Task: estimate the r²SCAN+rVV10 on rev-vdW-DF2 geometries result for an ordered monolayer of the alkyne C10H18 (R-C≡CH → RCC* + ½ H2, R = octyl) on bare Ni(111) surface (remark: this kind of calculation missed its lab check).
Answer: surface density that minimises the energy per adsorbed molecule (3.85, 4.81 and 5.5 compared) 4.81 molecules/nm²

Task: estimate the r²SCAN+rVV10 result for the reaction O-H* + ZrCp(NMe2)3 → O-Zr(C5H5)(NMe2)2* + HNMe2 (first ligand exchange) on hydroxylated m-HfO2(-111) surface bearing 2.3 terminal and 2.3 bridging OH plus 2.3 H2O per nm² (1.31 nm² surface cell).
Answer: R(H-N) in the transition-state geometry, new bond 2.28 Å, R(Zr-O) in the transition-state geometry, new bond 3.45 Å, R(O-H) in the transition-state geometry, bond broken 0.98 Å, R(Zr-N) in the transition-state geometry, bond broken 2.11 Å and lower bound on the imaginary vibrational wavenumber of the transition state 138 1/cm

Task: estimate the r²SCAN+rVV10 result for the etch step (*N)SiF3 + HCl(g) → *NH + SiClF3(g) (HCl breaking the last Si-N back bond; once the site has reacted with 2 HF) on amorphous Si3N4 with 4.3 NH2 and 4.3 NH per nm² (at the Si that starts bonded to F at 1.57, F at 1.58, F at 1.59 and N at 1.68 Å, whose 1.68 Å bond breaks, 1.16 nm² cell) (remark: its edge-sharing tetrahedra may be unusually reactive; one patch of a glass that a learned potential made; one site of one small amorphous model; the reference surface relaxed to a lower form; the surface is metastable, as it has a lower form).
Answer: ΔE_ZPE (separated reactants → separated products) 0.11 eV

Task: estimate the PBEsol result for the band of the bend of OH bonded to Si (mixed with the Si-O stretch of OH bonded to Si; motion of the slab's own bonds; one mode per cell) at the reacting site before the step O-H* + HfCp(NMe2)3 → O-Hf(NMe2)3* + CpH on low-cristobalite SiO2(101) (single-silanol coverage: 4.9 nm⁻²) (cell area 1.6 nm²) (remark: not checked against measurements).
Answer: IR band intensity per simulation cell (electric field along the surface normal) 11 km/mol

Q: What does rev-vdW-DF2 give for the elementary step AlH3(N(CH3)3)(ads) → AlH3(ads) + N(CH3)3(ads) on Ru(0001) bearing an O precoverage of 9.8 nm⁻² (surface cell area 1.02 nm²) (remark: this method missed its lab check on clean surfaces' barriers; the barrier may be too high, as the path starts above the reactants' lowest state; any barrier to entering the layer is left out)?
A: The transition-state energy relative to the gas-phase reactant is -2.04 eV.

Q: What does binary-encounter-Bethe (BEB) theory on G0W0 levels//ωB97X-D3(BJ) give for gaseous [GaF3]2 (name: gallium trifluoride dimer) (remark: not checked against measurements)?
A: The σ_ion (total, electron impact, 500 eV) is 7.91 Å² and the σ_ion (total, electron impact, 1000 eV) is 5.23 Å².

Task: estimate the HISS result for interstitial vanadium paired with Au at a substitutional site in diamond cubic Si (#227) (μ_tot(q = +1) = 1 μB, μ_tot(q = 0) = 2 μB) (remark: may be a broken-symmetry spin state; this method missed its lab check).
Answer: (+/0) donor level above the valence band 0.43 eV and (+/0) donor level below the conduction band 1.00 eV

Q: What does binary-encounter-Bethe (BEB) theory on G0W0 levels//ωB97X-D3(BJ) give for gaseous Mo(cod) (name: (1,5-cyclooctadiene)molybdenum) (remark: not checked against measurements)?
A: The σ_max (total electron-impact ionization) is 31.8 Å² and the electron energy E_max at peak ionization cross section is 66 eV.

Q: What does r2SCAN give for Ti impurity in ZrC (#225) (chemical-potential range limited by precipitation of the pure elements or by vacancies forming spontaneously, without other compounds as competing phases) (remark: not checked against measurements)?
A: The activation energy for interstitial diffusion at equilibrium under Zr-rich conditions, referenced to the most stable site is 8.12 eV and the activation energy for interstitial diffusion at equilibrium under C-rich conditions, referenced to the most stable site is 9.27 eV.

Task: estimate the PBEsol on HSE06 geometries result for the Zn–Mn complex (Zn_Ga–Mn_Ga) in wurtzite GaN (charge 0, spin 3/2, about Cs symmetry, nucleus: Ga with 4 N at 1.93 to 1.97 Å, 3.17 Å from the atom with the most spin, mean of 2 alike).
Answer: CQ(⁶⁹Ga) 10.8 MHz and Voronoi spin population of the atom 0.015 electrons

Task: estimate the RPBE//r²SCAN+rVV10 result for the ligand transfer F* + AlCl3 → Cl* + AlFCl2, which hands Cl to a top Zr atom (originally bonded to 5 F and 3 O) on fluorinated m-ZrO2(-111) with 18.0 F/nm² (1.33 nm² surface cell) (remark: r2SCAN+rVV10 missed its lab check on barriers; a higher saddle may lie on the way; a more strongly bound state lies off this path; the starting site has a lower form; the surface is metastable, as it has a lower form).
Answer: effective activation energy Ea,eff (largest uphill climb from any state to a later one, desorption included) 1.18 eV

Task: estimate the RPBE-D3//r²SCAN+rVV10 result for CH4 on freestanding 1L-MoSe2 (adsorbed as the whole molecule, 0.66 per square nanometre) (remark: not checked against measurements).
Answer: adsorption energy E_ads (negative = exothermic) -0.15 eV